Computed values

Compound  Space group  System  Theory  Computed band gap [eV]  measured
rhombohedral GaIn4AsSb4  #160  at 1.5 GPa  HSE  0.00  -
trigonal YLa2O3  #164  +2.4% biaxial strain in the (0001) plane, other dimensions held  DFT-LDA  0.00  -
tetragonal NiPdCaP2  #119  +3.6% uniaxial strain along [001]  HSE  0.00  -
emplectite BiCuS2  -  -2.4% uniaxial strain along [001]  HSE  1.24  unstrained BiCuS2 (Pnma): band gap = 1.65 eV (approximate value)
tetragonal Ga2CO  #115  -  HISS  2.33  -
tetragonal BeSe (beryllium selenide)  #136  -  HSE  3.77  BeSe (adamantine, F-43m): band gap = 4.3 eV (300 K)
orthorhombic V3WN4  #25  -  GGA-PBEsol  0.00  -
cubic TaTlBa2O6  #225  -1.6% uniaxial strain along [001]  HSE  4.05  -